Computed values

CsNp₂Cl₆ (space group C2/m) was studied in r2SCAN+rVV10, where its NV (300 K) equals 1.6e+20 cm^-3 and its spacing between the uppermost valence band and the next one of like spin equals 0.85 eV. Within r2SCAN+rVV10, RbLiPuS₃ (space group Cmcm) is found to have a NV (300 K) of 1.6e+20 cm^-3, a spacing between the uppermost valence band and the next one of like spin of 0.00 eV and an absolute energy difference between the majority- and minority-spin VBMs of 0.67 eV. Within r2SCAN+U, LiVO(PO4)·2H2O (space group Cmce) is found to have a NV (300 K) of 2.3e+20 cm^-3, a spacing between the uppermost valence band and the next one of like spin of 0.00 eV and an absolute energy difference between the majority- and minority-spin VBMs of 1.53 eV. Within DFT-r2SCAN, Am(CN₂)Cl (space group P2₁/m) is found to have a NV (300 K) of 8.3e+19 cm^-3, a spacing between the uppermost valence band and the next one of like spin of 0.13 eV and an absolute energy difference between the majority- and minority-spin VBMs of 1.08 eV. ZnW₂O₆ (space group Cc) was studied in r2SCAN+U, where its NV (300 K) equals 4.2e+20 cm^-3, its spacing between the uppermost valence band and the next one of like spin equals 0.00 eV and its absolute energy difference between the majority- and minority-spin VBMs equals 0.01 eV. Nd₄FeOS₆ (space group P6₃mc) was studied in DFT-r2SCAN, where its NV (300 K) equals 6.8e+20 cm^-3, its spacing between the uppermost valence band and the next one of like spin equals 0.00 eV and its absolute energy difference between the majority- and minority-spin VBMs equals 0.54 eV. Na₂CaMnF₆ (space group R3) was studied in r2SCAN+U, where its NV (300 K) equals 2.8e+21 cm^-3 and its spacing between the uppermost valence band and the next one of like spin equals 0.00 eV. K₂ScNpS₄ (space group P2/m) was studied in r2SCAN+rVV10, where its NV (300 K) equals 1.1e+19 cm^-3, its spacing between the uppermost valence band and the next one of like spin equals 0.35 eV and its absolute energy difference between the majority- and minority-spin VBMs equals 2.23 eV. BaMgMnF7 (space group P21/c) was studied in r2SCAN+U, where its NV (300 K) equals 7.4e+20 cm^-3, its spacing between the uppermost valence band and the next one of like spin equals 0.00 eV and its absolute energy difference between the majority- and minority-spin VBMs equals 1.63 eV. RbAgNpBr₆ (space group P3̄1c) was studied in r2SCAN+rVV10, where its NV (300 K) equals 3.5e+20 cm^-3, its spacing between the uppermost valence band and the next one of like spin equals 0.00 eV and its absolute energy difference between the majority- and minority-spin VBMs equals 0.15 eV. La₄Ti₅O₂S₁₂ (space group Amm2) was studied in DFT-r2SCAN, where its NV (300 K) equals 5e+19 cm^-3, its spacing between the uppermost valence band and the next one of like spin equals 0.04 eV and its absolute energy difference between the majority- and minority-spin VBMs equals 0.05 eV. Within r2SCAN+U, Mn₃Fe₃Te₂O₁₆ (space group P1) is found to have a NV (300 K) of 4.4e+20 cm^-3, a spacing between the uppermost valence band and the next one of like spin of 0.14 eV and an absolute energy difference between the majority- and minority-spin VBMs of 0.50 eV.